[DFT-r2SCAN] Ca-doped InP (F-43m, 3.1×10²⁰ cm⁻³, 1.56% of In sites substituted), periodic dopant array, charge state q = 0, cell fixed to the undoped r2SCAN+rVV10 lattice, no SOC (remark: not checked against measurements): free-hole count per dopant = 1
[DFT-r2SCAN] Si₃Ge in the P-4m2 structure with 4.17% Tl occupancy of the Si sublattice (1.5×10²¹ cm⁻³), ordered alloy, neutral dopants (periodic supercell), site neighbored by 2 Si and 2 Ge, pristine r2SCAN lattice, site symmetry mm2, spin-orbit coupling excluded (remark: not checked against measurements; another form is close in energy, and other methods may prefer it): free-hole count per dopant = 1
[LAK on r2SCAN+rVV10 geometries] vanadium-doped 2H-WSe₂ (P63/mmc) at a doping concentration of 2.0×10²¹ cm⁻³ (12.5% of W sites), non-SOC calculation, bulk layered phase, ordered array of charge-neutral dopants, undoped lattice constants from r2SCAN+rVV10 (remark: not checked against measurements; one dopant per cell can't show mixed charge states): free-hole count per dopant = 1
[LAK on r2SCAN geometries] Cd-doped InSb (F-43m, 4.5×10²⁰ cm⁻³, 3.12% of In sites substituted), periodic dopant array, charge state q = 0, cell fixed to the undoped r2SCAN+rVV10 lattice, no SOC (remark: not checked against measurements): free-hole count per dopant = 1